1. Rb2SnBr3Cl3 [Fmm2], neutral Sn vacancy, 36-atom cell: r2SCAN mean outward relaxation of the nearest neighbours around the defect -0.330 Å, maximum host-atom displacement Δr_max 2.023 Å
2. AlCNb2 MAX phase [P63/mmc], neutral aluminum vacancy (VAl), 32-atom host supercell: PBE mean outward relaxation of the nearest neighbours around the defect -0.013 Å, maximum host-atom displacement Δr_max 0.074 Å
3. Pt2SSe2Te [P3m1], neutral sulfur on the selenium site (SSe) (site 2 of 2), 24-atom host supercell: PBE+D3(BJ) mean outward relaxation of the nearest neighbours around the defect -0.036 Å, maximum host-atom displacement Δr_max 0.072 Å
4. GeMgO4Zn [I212121], neutral germanium on the zinc site (GeZn), 28-atom host supercell: PBE mean outward relaxation of the nearest neighbours around the defect 0.148 Å, maximum host-atom displacement Δr_max 0.337 Å
5. sodium tetraiodoaluminate (NaAlI4) [Pnma], neutral sodium vacancy (VNa), 24-atom host supercell: r2SCAN mean outward relaxation of the nearest neighbours around the defect 0.000 Å, maximum host-atom displacement Δr_max 0.130 Å
6. MgO6Zn5 [P3m1], neutral magnesium on the zinc site (MgZn) (site 5 of 5), 36-atom host supercell: PBE mean outward relaxation of the nearest neighbours around the defect -0.016 Å, maximum host-atom displacement Δr_max 0.017 Å
7. AlGa2In3N6 [P3m1], neutral indium on the gallium site (InGa) (site 2 of 2), 36-atom host supercell: PBEsol mean outward relaxation of the nearest neighbours around the defect 0.159 Å, maximum host-atom displacement Δr_max 0.161 Å
8. CN2Nb4 [I-4m2], neutral nitrogen vacancy (VN) (site 1 of 2), 35-atom host supercell: PBEsol mean outward relaxation of the nearest neighbours around the defect 0.037 Å, maximum host-atom displacement Δr_max 0.040 Å
9. InMg4Sb [R-3m], neutral antimony on the indium site (SbIn), 24-atom host supercell: PBEsol mean outward relaxation of the nearest neighbours around the defect 0.119 Å, maximum host-atom displacement Δr_max 0.131 Å
10. Pd5Sr [P6/mmm], neutral palladium vacancy (VPd) (8-fold site), 36-atom host supercell: LDA mean outward relaxation of the nearest neighbours around the defect -0.051 Å, maximum host-atom displacement Δr_max 0.062 Å
11. MgZnO2 [R-3m], neutral O vacancy (next to 6 Mg), 32-atom cell: PBE mean outward relaxation of the nearest neighbours around the defect 0.021 Å, maximum host-atom displacement Δr_max 0.021 Å
12. KNi2Se2 [I4/mmm], neutral nickel vacancy (VNi), 25-atom host supercell: r2SCAN mean outward relaxation of the nearest neighbours around the defect 0.032 Å, maximum host-atom displacement Δr_max 0.066 Å